| Crystal | Space group | Case | Theory | Remark | Result |
|---|---|---|---|---|---|
| BiZn6InSn4O6 | Pm | - | r2SCAN+rVV10 | - | magnetization M 0.00 Bohr magnetons per atom |
| YScN2 | R-3m, #166 | hydrogen interstitial | the study of a defect (r2SCAN, against HSE06's band edges) | - | defect formation energy E_f (E_F at midgap, most favorable chemical potentials) 0.54 eV |
| TlAg6Cu6Al11S24 | C2, #5 | - | an optimally tuned hybrid (PBE-based) | - | SR exact-exchange weight from optimal tuning 25.2 %; Wannier spread Ω of the orbital used for tuning 5.71 Å² |
| Pd5Cu2Ga (113) | P4/mmm, #123 | - | DFT-r2SCAN | - | E_surf 1.60 J/m² |
| Sr4CaO5 | P3m1, #156 | - | DFT-r2SCAN | - | formation energy per atom -2.93 eV per atom |
| Li3Ca2PN4 | P2_1/m, #11 | - | DFT-r2SCAN | - | formation energy per atom -1.05 eV per atom |
| LiHg2AlO4 | P2/c, #13 | - | r2SCAN, with faces that a learned potential relaxed and DFT didn't | - | nanoparticle formation energy ΔE_f at a size of 5 nm, using slab models relaxed only with a machine-learned interatomic potential -1.496 eV per atom |
| HfTi2Si6 (023) | Cmcm, #63 | - | DFT-r2SCAN | - | work function 4.85 eV |
| RuOs3P8 | P2/m | (120) surface | DFT-r2SCAN | - | work function 5.04 eV |
| CaCoGa5 (113) | P4/mmm, #123 | no spin | DFT-r2SCAN | - | work function 3.72 eV |
| Ba5La3Sb6 | P2_1, #4 | - | r2SCAN+rVV10 | - | rigidity modulus 22 GPa; Young's modulus E 55 GPa |
| VPtB3 | Cmcm, #63 | - | DFT-PBEsol | - | rigidity modulus 118 GPa; Young's modulus E 314 GPa |
| Fe2AlB4 | Immm, #71 | - | DFT-r2SCAN | - | magnetization M 0.00 Bohr magnetons per atom |
| CuAu-ordered AgInSe2 | - | - | r2SCAN+rVV10 | - | rigidity modulus 12 GPa; Young's modulus E 34 GPa |
| V6Mo5Ru (101) | Immm, #71 | - | DFT-r2SCAN | - | E_surf 3.27 J/m² |
| Sc2ON | Fd-3m | - | DFT-r2SCAN | - | rigidity modulus 143 GPa; Young's modulus E 347 GPa |
| Mg3In2AlP3Se3 | Pmn2_1, #31 | - | r2SCAN+rVV10 | - | formation energy per atom -0.91 eV per atom |
| CsHS4 | P1, #1 | - | r2SCAN+rVV10 | - | energy gain upon hole self-trapping 0.26 eV; energy of the self-trapped hole level above the valence band maximum 1.36 eV |
| Cs4NiPtAs4 | Amm2 | - | DFT-r2SCAN | - | rigidity modulus 9 GPa; Young's modulus E 25 GPa |
| NbV3O10 | P2_1, #4 | - | DFT-r2SCAN | - | crystallographic density D_x 3.14 g/cm³; E_coh 6.06 eV per atom |
| Rh4Pd2Pt | R3m | - | DFT-r2SCAN | - | bulk modulus B 249 GPa |
| Ta3C (10-11) | R-3m, #166 | - | DFT-r2SCAN | - | E_surf 2.95 J/m² |
| Gd2Si2O7 | P2_1/c, #14 | - | DFT-r2SCAN | - | computed E_g (direct) 4.52 eV |
| BiCdSbO6 (0001) | P312, #149 | - | DFT-r2SCAN | - | E_surf 0.62 J/m² |
| NbCoSi (012) | Pnma, #62 | no spin | DFT-r2SCAN | - | E_surf 2.92 J/m² |
| BaB3 | P4/mmm | no spin | r2SCAN+rVV10 | - | formation energy per atom -0.37 eV per atom |
| NaCoGa6 | P4/mmm | - | DFT-r2SCAN | - | magnetization M 0.00 Bohr magnetons per atom |
| Na3CuF6 | R-3, #148 | - | r2SCAN+U | the magnetic order is undecided | magnetization M 0.10 Bohr magnetons per atom |
| CaLaMgTaO6 (010) | Pc, #7 | - | DFT-r2SCAN | - | ionization potential 6.38 eV |
| KLu2Te4 | R-3m, #166 | - | DFT-r2SCAN | - | crystallographic density D_x 6.19 g/cm³; E_compound − E_competing phases 108 meV/atom; E_coh 4.00 eV per atom; total density of states (TDOS) at E_F 0.43 per eV per atom |
| ZrSnSeS2 | Pnma, #62 | - | r2SCAN+rVV10 | - | V/N 25.1 Å^3/atom |
| Ni2TiRe2TeO14 | P-31c, #163 | - | r2SCAN+U+rVV10 | - | magnetization M 0.00 Bohr magnetons per atom |